At the r²SCAN level, Sr₂DyCu₃O₆ (No. 123) (remark: 4f moments left out) shows a highest magnetic moment on any atom of 0.50 μB, a magnetisation μ0M of 0.00 T and a FM stabilisation energy against the most favourable competing order of -65 meV per magnetic atom.